GGA-PBEsol predicts that ZrAl3-type Pd₃Tl (I4/mmm, #139) (+1% biaxial strain in the (110) plane) has a calculated energy band gap of 0.00 eV. GGA-PBEsol gives Mg₃CdSnSiO₈ (R3m, #160) an electron effective mass of 0.29 m_0. rVV10 gives CrS₂ (chromium disulfide) (P3̄m1, #164) an average volume per atom of 17.7 A^3/atom. revTPSS gives a freestanding sheet of Bi₂Se₃ (bismuth selenide) a calculated lowest direct band-gap energy E_dir of 1.363 eV. DFT-LDA gives fcc copper an electronic density of states near the Fermi level (within about 0.2 eV) of 0.289 states/eV per atom and a Fermi velocity averaged over the Fermi surface of 11.09 10⁵ m/s. GGA-PBE predicts that LiPt₇ (Fm3̄m, #225) (remark: doubtful: it includes the strain energy of another functional's geometry) has a ΔHf of -0.24 eV per atom. GGA-PBE predicts that CaOsO₂Se (P4/mmm, #123) (at 9 GPa) has a lattice parameter along the a axis of 3.859 Å, a c-axis lattice parameter of 5.210 Å, a D_calc of 7.303 g cm⁻³, an avg. NN distance rNN of 2.225 Å, a shortest Ca nearest-neighbour distance of 2.729 Å and a longest Ca–neighbour distance in the first coordination sphere of 2.729 Å. GGA-PBEsol predicts that Pt₄GeSi₃ (Pm, #6) (-2.4% uniaxial strain along [100]) has a longest Ge–neighbour distance in the first coordination sphere of 2.893 Å and a mean transverse strain ε_trans of 0.822 %. GGA-PBE gives MgCuO2 (P-6m2) a lowest Γ-point phonon frequency excluding acoustic modes (imaginary reported as negative) of 213.1 cm⁻¹. DFT-LDA gives Mo₄FeCoB₄ (P4/m, #83) (+2% biaxial strain in the (110) plane) an electronic density of states near the Fermi level (within about 0.2 eV) of 0.618 states/eV per atom, a spin polarization near EF of -12.05 % and a maximum local spin moment of 2.080 μ_B. MACE-MPA-0 (machine-learned potential) predicts that TiSiO₄ (titanium orthosilicate) (C2, #5) (+0.5% biaxial strain in the (001) plane) has an average volume per atom of 19.7 A^3/atom. HSE gives a sheet of MoSe2 a calculated energy band gap of 1.90 eV. GGA-PBE gives ScBN₂ (P3m1, #156) (remark: without LO-TO splitting) a maximum zone-center phonon frequency (no LO-TO splitting) of 1062 cm⁻¹. PBE+D3(BJ) predicts that Bi₂IBr (Cm, #8) (+3% shear strain between [100] and [010]) has an avg. NN distance rNN of 3.006 Å, a shortest Bi nearest-neighbour distance of 2.936 Å and a longest Bi–neighbour distance in the first coordination sphere of 3.123 Å. HSE06@PBE predicts that Li₂PdH₄ (I4/mmm, #139) (+3% biaxial strain in the (001) plane, other dimensions held) has a calculated energy band gap of 2.48 eV. SevenNet-l3i5 (machine-learned potential) gives CsPbClBr₂ (P4/mmm, #123) a bulk elastic modulus of 19 GPa. DFT-LDA predicts that ScMg₃ (Pm3̄m, #221) has an average volume per atom of 21.5 A^3/atom. PBE+U gives Lu₃Eu₂Si₃ (P6₃/mcm, #193) a net magnetic moment μ of 1.80 μ_B/atom. WC gives Zr₃Nb₃Ga₂ (Pmm2, #25) an electronic density of states near the Fermi level (within about 0.2 eV) of 1.275 states/eV per atom. GGA-PBE gives AlB₂N₃ (Cmc2₁, #36) (-0.8% biaxial strain in the (010) plane) (remark: doubtful) a direction-averaged hole mass mh (harmonic mean) of 1.189 m_0. GGA-PBE predicts that PbCaFeNbO₆ (F4̄3m, #216) has an average volume per atom of 12.2 A^3/atom. PBE+D4 predicts that Si2N2O (Cmc21) has a calculated energy band gap of 5.05 eV. Experimentally, LiTaO3 (R3c) has a Young's modulus of 200 GPa (approximate value). Experimentally, LiTaO3 (trigonal, R3c) has a shear modulus of 92.02 GPa (298 K, Hill average of measured adiabatic single-crystal elastic constants). SevenNet-l3i5 (machine-learned potential) predicts that LiTaO3 (R-3c) has a Hill shear modulus of 89.51 GPa, an aggregate Young's modulus Y (VRH) of 224.5 GPa, an elastic constant C11 of 274.7 GPa, an elastic constant C12 of 77.14 GPa, an elastic constant C13 of 104.4 GPa and an elastic constant C33 of 247.8 GPa. HSE gives TlBiCr₂O₆ (Pmm2, #25) a net magnetic moment μ of 0.40 μ_B/atom. GGA-PBEsol gives Co₂PtCuAl₂ (P4̄m2, #115) an electronic density of states near the Fermi level (within about 0.2 eV) of 1.229 states/eV per atom, a spin polarization near EF of -65.37 % and a maximum local spin moment of 1.417 μ_B. MACE-MPA-0 (machine-learned potential) predicts that AlB2-type hafnium diboride (P6/mmm, #191) (-1.6% uniaxial strain along [0001]) has a lowest Γ-point phonon frequency excluding acoustic modes (imaginary reported as negative) of 377.5 cm⁻¹. GGA-PBE gives PtNiSi (F4̄3m, #216) a lowest Γ-point phonon frequency excluding acoustic modes (imaginary reported as negative) of 174.7 cm⁻¹. r²SCAN gives WMoP₃Sb (Cm, #8) (on the lattice of WMoP3As) an electronic density of states near the Fermi level (within about 0.2 eV) of 0.162 states/eV per atom. SevenNet-l3i5 (machine-learned potential) gives Cd₅ZnSSe₅ (Pm, #6) (+2.4% uniaxial strain along [010]) an average volume per atom of 28.3 A^3/atom. SevenNet-l3i5 (machine-learned potential) gives BaSrNb2O6 (P4/mmm) a Hill shear modulus of 72.93 GPa, an aggregate Young's modulus Y (VRH) of 191.3 GPa, an elastic constant C11 of 262.0 GPa, an elastic constant C12 of 150.5 GPa, an elastic constant C13 of 93.85 GPa and an elastic constant C33 of 319.6 GPa. MACE-MPA-0 (machine-learned potential) gives TiSnSi2O8 (Immm) (remark: without LO-TO splitting) a maximum zone-center phonon frequency (no LO-TO splitting) of 843 cm⁻¹. rev-vdW-DF2 gives β-mercurous molybdate (+1.6% uniaxial strain along [001]) (remark: doubtful) an electron effective mass of 1.36 m_0.